DFT results

With r2SCAN+rVV10//rev-vdW-DF2, we obtain for the reaction Ru(CH2CHCH2)2(cod)* → Ru(CH2CHCH2)(cod)* + CH2CHCH2* on Ru(0001) precovered with 7.5 O per nm² (1.59 nm² cell, cod: 1,5-cyclooctadiene) (remark: the same calculation in rev-vdW-DF2 missed its lab check on clean surfaces' barriers; the saddle is mainly another motion than the bond's breaking) an E_TS − E_IS, with the adsorbed reactant as initial state of 1.41 eV.
Calculations on the reaction SiCl4* → SiCl3* + Cl* on Ni-terminated δ-Ni2Si(100) (axes b < a < c) precovered with 5.7 Cl per nm² (1.05 nm² cell) with r2SCAN+rVV10//rev-vdW-DF2 (remark: the same calculation in rev-vdW-DF2 missed its lab check on clean surfaces' barriers; DFT didn't follow the whole path) yield an E_TS − E_IS, with the adsorbed reactant as initial state of 0.77 eV.
With rev-vdW-DF2, we obtain for the reaction Ir(EtCp)* → Ir(cyclo[C(CH2CH2)CHCHCHCH])* + H* on Ir(100) (remark: this method missed its lab check) an E_TS − E_IS, with the adsorbed reactant as initial state of 0.62 eV.
Calculations on the forward step Co(CH3N(CH3)CH2CHN(CH3)CH3)* → Co* + CH3N(CH3)CH2CHN(CH3)CH3* on the mixed Co/Si-terminated CoSi2(110) surface with optB88-vdW//rev-vdW-DF2 (remark: the same calculation in rev-vdW-DF2 missed its lab check) yield an E_TS − E_IS, with the adsorbed reactant as initial state of 0.23 eV.
Calculations on Al(C2H5)Cl(ads) → Al(C2H5)(ads) + Cl(ads) on RuAl(110) with mixed Al/Ru termination with RPBE//rev-vdW-DF2 (remark: the top lies below the separated reactants or products) yield an E_TS − E_IS, with the adsorbed reactant as initial state of -0.03 eV.
Calculations on the elementary step SiClCH3* → CH3* + SiCl* over Si/Ti-terminated C54-TiSi2(131) with lattice axes ordered a < b < c with rev-vdW-DF2 (remark: this method missed its lab check) yield an E_TS − E_IS, with the adsorbed reactant as initial state of 1.33 eV.
With optB88-vdW//rev-vdW-DF2, we obtain for the reaction H2* → 2 H* on Rh(211) precovered with 2.2 (Cp) per nm² (1.78 nm² cell) (remark: the same calculation in rev-vdW-DF2 missed its lab check on clean surfaces' barriers; the layer rearranges into a higher form than its reference, and a lower one may exist; it may split as it lands) an E_TS − E_IS, with the adsorbed reactant as initial state of 0.37 eV.
With RPBE//rev-vdW-DF2, we obtain for the reaction SiH3CH3* → CH3* + SiH3* on Co/Si-terminated CoSi(100) precovered with 4.3 PF3 per nm² (cell cross-section 1.17 nm^2) an E_TS − E_IS, with the adsorbed reactant as initial state of 1.76 eV, an activation energy of the reverse reaction from the separately adsorbed products of 1.34 eV and a transition-state energy relative to the gas-phase reactant of 1.72 eV.